DFT results

revPBE+D3 run on CuK2NbS4 (Fddd, #70) finished: E_f = -1.03 eV/atom